Simulation summary

formula & symmetry & functional & result \\
\hline
Pd2PtHg2O8 & C2/m & r²SCAN & directionally averaged hole effective mass (harmonic mean) 2.988 m_0; median optical transition energy E_med 3.678 eV \\
Co2Ir6Ni & Fmmm & PBEsol+DMFT & largest paramagnetic-state d-shell local moment at long times 0.697 μB; max. instantaneous d moment 1.610 μB; ratio of the quasiparticle effective mass to the band mass 1.585 \\